First-principles data

When an O atom (bonded to 1 In, 1 Ga and 1 Zn at 1.83 to 2.17 Å) in amorphous InGaZnO4 of low density (4.75 g/cm³) (defect-free, quenched sample 7) is calculated with HSE06 on r2SCAN geometries (remark: such values missed their lab check; a learned potential made the glass), the oxygen-17 quadrupolar coupling C_Q is 3.74 MHz. We ran LAK on r2SCAN geometries on an O atom (bonded to 2 In and 2 Ga; 3.51 Å from the defect) at interstitial H (charge -1; as a hydroxyl; nearest metals Ga at 2.5 Å, In at 2.6 Å, Ga at 2.6 Å, In at 2.8 Å and Ga at 2.9 Å) in amorphous indium gallium oxide with an atomic In:Ga ratio of 1:2 (remark: such values missed their lab check; a learned potential made the glass; metals trap two of the electrons, and in HSE06 such forms are almost never as stable as charge +1; includes a lasting rearrangement of the glass) and found that its oxygen-17 quadrupolar coupling C_Q is -3.54 MHz. When an O atom (neighbours In at 2.06 Å (which has 5 O), In at 2.13 Å (5 O), In at 2.21 Å (5 O), In at 2.45 Å (5 O); 2.4 Å from the defect) at an O vacancy (charge +2; the missing O was bonded to 2 In and 2 Ga; nearest metals Ga at 2.2 Å, In at 2.3 Å, In at 2.5 Å, Ga at 2.8 Å and Zn at 3.3 Å) in amorphous phase of In-Ga-Zn-O with 4:1:1 cation stoichiometry is calculated with LAK on r2SCAN geometries (remark: such values missed their lab check; a learned potential made the glass; includes a lasting rearrangement of the glass), the oxygen-17 quadrupolar coupling C_Q is 2.86 MHz and the asymmetry parameter η of the electric field gradient tensor is 0.63. We ran r2SCAN with semicore states on an O atom (bonded to 2 In and 2 Zn at 1.92 to 2.20 Å) in amorphous In-Ga-Zn oxide (In:Ga:Zn = 2:1:2) (defect-free, quenched sample 1) (remark: such values missed their lab check; a learned potential made the glass) and found that its oxygen-17 quadrupolar coupling C_Q is 3.49 MHz. When an O atom (bonded to 1 In, 1 Ga and 1 Zn; 1.87 Å from the defect) at interstitial H (charge -1; as a hydroxyl; nearest metals Ga at 2.4 Å, Zn at 2.5 Å, Zn at 2.5 Å, Ga at 2.8 Å and In at 3.0 Å) in amorphous phase of In-Ga-Zn-O with 1:4:1 cation stoichiometry is calculated with LAK on r2SCAN geometries (remark: such values missed their lab check; a learned potential made the glass; it may ionize in a larger cell; metals trap two of the electrons, and in HSE06 such forms are almost never as stable as charge +1), the oxygen-17 quadrupolar coupling C_Q is 2.90 MHz. When an O atom (bonded to 1 In and 3 Zn; 2.77 Å from the defect) at interstitial H (charge -1; as a hydroxyl; nearest metals Zn at 2.3 Å, Zn at 2.4 Å, In at 2.7 Å, Zn at 2.7 Å and Zn at 2.8 Å) in amorphous indium zinc oxide with an atomic In:Zn ratio of 1:3 is calculated with HSE06 on r2SCAN geometries (remark: such values missed their lab check; a learned potential made the glass; it may ionize in a larger cell; metals trap two of the electrons, and in HSE06 such forms are almost never as stable as charge +1), the oxygen-17 quadrupolar coupling C_Q is 3.24 MHz. When an O atom (bonded to 1 In and 3 Zn; 3.19 Å from the defect) at interstitial H (charge +1; as a hydroxyl; nearest metals Zn at 2.6 Å, Zn at 2.6 Å, In at 2.6 Å, Zn at 2.8 Å and Zn at 2.8 Å) in amorphous phase of In-Ga-Zn-O with 5:1:6 cation stoichiometry is calculated with HSE06 on r2SCAN geometries (remark: such values missed their lab check; a learned potential made the glass; includes a lasting rearrangement of the glass), the oxygen-17 quadrupolar coupling C_Q is 3.70 MHz. We ran DFT (r2SCAN) on an O atom (bonded to 1 In and 2 Ga; to 2 In and 2 Ga without the defect; 3.88 Å from the defect) at interstitial H (charge -1; as a hydroxyl; nearest metals Ga at 2.4 Å, Ga at 2.5 Å, Ga at 2.5 Å, Ga at 2.8 Å and In at 2.9 Å) in amorphous In-Ga oxide (In:Ga = 1:1) (remark: such values missed their lab check; a learned potential made the glass; it may ionize in a larger cell; metals trap two of the electrons, and in HSE06 such forms are almost never as stable as charge +1; includes a lasting rearrangement of the glass) and found that its oxygen-17 quadrupolar coupling C_Q is 4.32 MHz and its asymmetry parameter η of the electric field gradient tensor is 0.72. We ran HSE06 on r2SCAN geometries on an O atom (bonded to 2 In and 2 Zn; 2.57 Å from the defect) at an O vacancy (charge +2; the missing O was bonded to 4 In; nearest metals In at 2.1 Å, In at 2.2 Å, In at 2.4 Å, In at 2.8 Å and Zn at 3.0 Å) in amorphous indium zinc oxide with an atomic In:Zn ratio of 1:2 (remark: such values missed their lab check; a learned potential made the glass; includes a lasting rearrangement of the glass) and found that its oxygen-17 quadrupolar coupling C_Q is 3.81 MHz. When an O atom (bonded to 2 Ga and 2 Zn; 3.06 Å from the defect) at interstitial H (charge -1; as a hydroxyl; nearest metals Zn at 2.3 Å, Zn at 2.4 Å, Ga at 2.7 Å, Zn at 2.7 Å and Ga at 2.7 Å) in amorphous In-Ga-Zn oxide (In:Ga:Zn = 2:2:1) is calculated with HSE06 on r2SCAN geometries (remark: such values missed their lab check; a learned potential made the glass; the structure isn't a minimum in HSE06; metals trap two of the electrons, and in HSE06 such forms are almost never as stable as charge +1), the oxygen-17 quadrupolar coupling C_Q is -3.40 MHz. When an O atom (bonded to 1 In and 3 Zn; 3.87 Å from the defect) at interstitial H (charge -1; as H on metal; nearest metals In at 1.8 Å, Zn at 1.9 Å, In at 2.5 Å, In at 2.8 Å and Zn at 2.8 Å) in amorphous indium zinc oxide with an atomic In:Zn ratio of 1:1 is calculated with HSE06 on r2SCAN geometries (remark: such values missed their lab check; a learned potential made the glass; usually not the lowest form at this charge), the oxygen-17 quadrupolar coupling C_Q is -1.53 MHz. We ran HSE06 on r2SCAN geometries on an O atom (of a hydroxyl; neighbours Zn at 1.98 Å (which has 5 O), In at 2.15 Å (6 O); H at 0.982 Å; 0.98 Å from the defect) at interstitial H (charge -1; as a hydroxyl; nearest metals Zn at 2.4 Å, In at 2.7 Å, In at 2.8 Å, Ga at 2.8 Å and Ga at 3.0 Å) in amorphous phase of In-Ga-Zn-O with 1:3:2 cation stoichiometry (remark: such values missed their lab check; a learned potential made the glass; it may ionize in a larger cell; metals trap two of the electrons, and in HSE06 such forms are almost never as stable as charge +1) and found that its oxygen-17 quadrupolar coupling C_Q is 5.73 MHz and its asymmetry parameter η of the electric field gradient tensor is 0.71. We ran HSE06 on r2SCAN geometries on an O atom (bonded to 3 In and 1 Ga; 3.56 Å from the defect) at an O vacancy (charge +2; the missing O was bonded to 4 In; nearest metals In at 2.1 Å, In at 2.3 Å, In at 2.7 Å, In at 2.9 Å and In at 3.2 Å) in amorphous In-Ga-Zn oxide (In:Ga:Zn = 10:1:1) (remark: such values missed their lab check; a learned potential made the glass) and found that its oxygen-17 quadrupolar coupling C_Q is 2.03 MHz. When an O atom (bonded to 2 In, 1 Ga and 1 Zn at 1.93 to 2.24 Å) in amorphous phase of In-Ga-Zn-O with 2:1:1 cation stoichiometry (defect-free, quenched sample 3) is calculated with r2SCAN with semicore states (remark: such values missed their lab check; a learned potential made the glass), the oxygen-17 quadrupolar coupling C_Q is -1.22 MHz. We ran HSE06 on r2SCAN geometries on an O atom (bonded to 1 In, 1 Ga and 2 Zn; 3.32 Å from the defect) at an O vacancy holding two H (charge +2; as one H on metal and a hydroxyl; the missing O was bonded to 1 In and 3 Zn; nearest metals Zn at 1.9 Å, Zn at 2.0 Å, Zn at 2.4 Å, In at 2.6 Å and Ga at 3.1 Å) in amorphous In-Ga-Zn oxide (In:Ga:Zn = 1:1:4) (remark: such values missed their lab check; a learned potential made the glass) and found that its oxygen-17 quadrupolar coupling C_Q is -1.87 MHz. We ran HSE06 on r2SCAN geometries on an O atom (of a hydroxyl; neighbours Ga at 1.88 Å (which has 5 O), Ga at 2.08 Å (6 O); H at 0.968 Å; 0.97 Å from the defect) at interstitial H (charge -1; as a hydroxyl; nearest metals Ga at 2.4 Å, Ga at 2.4 Å, Ga at 2.8 Å, Ga at 3.2 Å and Ga at 3.4 Å) in amorphous Ga$_{2}$O$_{3}$ (a-Ga$_{2}$O$_{3}$) (remark: such values missed their lab check; a learned potential made the glass; metals trap two of the electrons, and in HSE06 such forms are almost never as stable as charge +1; includes a lasting rearrangement of the glass; the sign means little, as η is near 1) and found that its oxygen-17 quadrupolar coupling C_Q is 6.82 MHz and its asymmetry parameter η of the electric field gradient tensor is 0.94. When an O atom (bonded to 3 In; 3.22 Å from the defect) at an O vacancy (charge +2; the missing O was bonded to 3 In; nearest metals In at 2.2 Å, In at 2.6 Å, In at 2.7 Å, In at 3.4 Å and In at 3.7 Å) in amorphous In2O3 is calculated with LAK on r2SCAN geometries (remark: such values missed their lab check; a learned potential made the glass; includes a lasting rearrangement of the glass), the oxygen-17 quadrupolar coupling C_Q is 4.88 MHz. When an O atom (bonded to 3 Ga; 2.91 Å from the defect) at an O vacancy (charge 0; the missing O was bonded to 2 Ga and 1 Zn; nearest metals Ga at 1.6 Å, Ga at 1.8 Å, Zn at 2.5 Å, Ga at 3.0 Å and Ga at 3.3 Å) in amorphous gallium zinc oxide with an atomic Ga:Zn ratio of 5:1 is calculated with DFT (r2SCAN) (remark: such values missed their lab check; a learned potential made the glass), the oxygen-17 quadrupolar coupling C_Q is 5.06 MHz and the asymmetry parameter η of the electric field gradient tensor is 0.25. When an O atom (bonded to 4 Zn; 2.78 Å from the defect) at interstitial H (charge -1; as H on metal; nearest metals Zn at 1.6 Å, Zn at 1.7 Å, Zn at 2.4 Å, Zn at 2.6 Å and Zn at 3.1 Å) in amorphous indium zinc oxide with an atomic In:Zn ratio of 1:5 is calculated with LAK on r2SCAN geometries (remark: such values missed their lab check; a learned potential made the glass; usually not the lowest form at this charge), the oxygen-17 quadrupolar coupling C_Q is 1.00 MHz. We ran DFT (r2SCAN) on an O atom (bonded to 2 In, 1 Ga and 1 Zn; to 2 In and 1 Ga without the defect; 3.93 Å from the defect) at an O vacancy holding two H (charge +2; as one H on metal and a hydroxyl; the missing O was bonded to 2 In, 1 Ga and 1 Zn; nearest metals Zn at 2.0 Å, Ga at 2.1 Å, In at 2.5 Å, In at 2.9 Å and Ga at 3.2 Å) in amorphous In-Ga-Zn oxide (In:Ga:Zn = 1:2:1) (remark: such values missed their lab check; a learned potential made the glass) and found that its oxygen-17 quadrupolar coupling C_Q is 3.77 MHz and its asymmetry parameter η of the electric field gradient tensor is 0.17. We ran LAK on r2SCAN geometries on an O atom (bonded to 1 Ga and 3 Zn; 3.86 Å from the defect) at an O vacancy holding one H (charge -1; as H on metal; the missing O was bonded to 1 In, 1 Ga and 1 Zn; nearest metals Ga at 2.1 Å, Zn at 2.3 Å, Zn at 3.1 Å, In at 3.4 Å and Zn at 3.5 Å) in amorphous phase of In-Ga-Zn-O with 1:3:6 cation stoichiometry (remark: such values missed their lab check; a learned potential made the glass; it may ionize in a larger cell; metals trap two of the electrons, and in HSE06 such forms are almost never as stable as charge +1) and found that its oxygen-17 quadrupolar coupling C_Q is -0.85 MHz. We ran LAK on r2SCAN geometries on an O atom (bonded to 1 In, 1 Ga and 2 Zn; 3.50 Å from the defect) at interstitial H (charge -1; as a hydroxyl; nearest metals Zn at 2.5 Å, Ga at 2.6 Å, Zn at 2.6 Å, Zn at 2.6 Å and In at 2.7 Å) in amorphous phase of In-Ga-Zn-O with 3:1:2 cation stoichiometry (remark: such values missed their lab check; a learned potential made the glass; it may ionize in a larger cell; metals trap two of the electrons, and in HSE06 such forms are almost never as stable as charge +1; includes a lasting rearrangement of the glass) and found that its oxygen-17 quadrupolar coupling C_Q is -3.26 MHz. We ran LAK on r2SCAN geometries on an O atom (bonded to 3 In at 2.14 to 2.18 Å) in amorphous indium gallium oxide with an atomic In:Ga ratio of 3:1 (defect-free, quenched sample 4) (remark: such values missed their lab check; a learned potential made the glass) and found that its oxygen-17 quadrupolar coupling C_Q is 4.71 MHz. We ran HSE06 on r2SCAN geometries on an O atom (bonded to 2 Ga and 1 Zn; 3.22 Å from the defect) at interstitial H (charge +1; as a hydroxyl; nearest metals Zn at 2.3 Å, Zn at 2.4 Å, Zn at 2.5 Å, Zn at 2.8 Å and Zn at 3.2 Å) in amorphous gallium zinc oxide with an atomic Ga:Zn ratio of 1:1 (remark: such values missed their lab check; a learned potential made the glass) and found that its oxygen-17 quadrupolar coupling C_Q is 4.60 MHz. We ran HSE06 on r2SCAN geometries on an O atom (bonded to 2 In and 1 Ga; 2.87 Å from the defect) at interstitial H (charge +1; as a hydroxyl; nearest metals Zn at 2.3 Å, Zn at 2.4 Å, Zn at 2.8 Å, In at 2.9 Å and Zn at 2.9 Å) in amorphous phase of In-Ga-Zn-O with 4:2:3 cation stoichiometry (remark: such values missed their lab check; a learned potential made the glass) and found that its oxygen-17 quadrupolar coupling C_Q is 4.29 MHz. When an O atom (bonded to 4 Zn; 3.09 Å from the defect) at an O vacancy holding two H (charge +2; as one H on metal and a hydroxyl; the missing O was bonded to 1 In and 3 Zn; nearest metals In at 2.0 Å, Zn at 2.1 Å, Zn at 2.3 Å, Zn at 2.8 Å and Zn at 3.1 Å) in amorphous phase of In-Ga-Zn-O with 3:1:1 cation stoichiometry is calculated with HSE06 on r2SCAN geometries (remark: such values missed their lab check; a learned potential made the glass; the sign means little, as η is near 1), the oxygen-17 quadrupolar coupling C_Q is -0.74 MHz. When an O atom (bonded to 2 In and 1 Zn; to 2 In, 1 Ga and 1 Zn without the defect; 2.33 Å from the defect) at an O vacancy (charge +2; the missing O was bonded to 2 In and 1 Zn; nearest metals Zn at 2.0 Å, In at 2.4 Å, In at 2.5 Å, In at 3.4 Å and In at 3.5 Å) in amorphous phase of In-Ga-Zn-O with 5:1:3 cation stoichiometry is calculated with LAK on r2SCAN geometries (remark: such values missed their lab check; a learned potential made the glass), the oxygen-17 quadrupolar coupling C_Q is 4.13 MHz. When an O atom (bonded to 2 In, 1 Ga and 1 Zn; 3.88 Å from the defect) at interstitial H (charge -1; as a hydroxyl; nearest metals Ga at 2.5 Å, Ga at 2.7 Å, In at 2.8 Å, In at 3.0 Å and Ga at 3.2 Å) in amorphous phase of In-Ga-Zn-O with 2:3:1 cation stoichiometry is calculated with HSE06 on r2SCAN geometries (remark: such values missed their lab check; a learned potential made the glass; it may ionize in a larger cell; metals trap two of the electrons, and in HSE06 such forms are almost never as stable as charge +1), the oxygen-17 quadrupolar coupling C_Q is -3.36 MHz.